DFT results

formula  symmetry  system  functional  remark  result
MgZn3Se3Te  P3m1  +1% biaxial strain in the (11-20) plane, other dimensions held  DD-r2SCANH  -  theoretical smallest direct gap 1.869 eV
Ga1 Ge2 Ni1 Sr1  I4mm  on the lattice of SrNiSnGe2  DFT-r2SCAN  -  mean distance to the nearest neighbour 2.634 Å; mean distance from the Ga site to its 5 nearest neighbours 2.746 Å
indium orthoarsenate (InAsO₄)  I4₁/amd  -  vdW-DF-cx  -  theoretical band gap 1.26 eV
C1 Hf1 Nb2  Cmmm  -  MACE-MPA-0 (machine-learned potential)  -  formation energy -0.37 eV/atom
Pb1 Si3 Sn6  R3m  on the lattice of Sn6GeSi3  DFT-r2SCAN  -  density of states within about 0.2 eV of the Fermi level 0.142 states/eV per atom
defect chalcopyrite manganese gallium sulfide  -  +1.5% biaxial strain in the (001) plane  r2SCAN+rVV10  -  magnetic moment 0.71 μB/atom
ordered KSrAs₀.₅P₀.₅  P4̄m2  -  TASK  doubtful  electron effective mass 0.89 m_e
Nb1 O6 Sn1 Ta1  Cm  +1% biaxial strain in the (001) plane  OFR2  -  energy relative to the unstrained cell 1.702 meV/atom; mean in-plane stress, positive in tension 1.955 GPa
Ag1 H3 I1 N1  P2₁/m  -  DFT-r2SCAN  -  formation energy -0.40 eV/atom
zinc silicon nitride (ZnSiN₂)  R3̄m  -  DFT-PBEsol  -  volume 8.6 Å³/atom
Au1 Ga1 N2 Zr4  P6̄m2  -  MS-B86bl  -  volume 16.3 Å³/atom
Al1 N4 Sc2 Y1  R3̄m  at 6 GPa  DFT-HSE06  without LO-TO splitting  highest zone-center phonon 723 cm-1
ordered Mg₀.₄Cd₀.₂Zn₀.₄O  R3̄m  -  BEEF-vdW  -  formation energy -1.84 eV/atom
Cd2 Pb3 S3 Te2  R3m  -  BEEF-vdW  doubtful: it includes the strain energy of another functional's geometry  formation energy -0.47 eV/atom
In1 Sb2 Ti6  P6̄2m  -  r2SCAN+SOC  -  formation energy -0.36 eV/atom
Ag3Al2GaS6  P31m  -  DFT-PBEsol  -  bulk modulus 84 GPa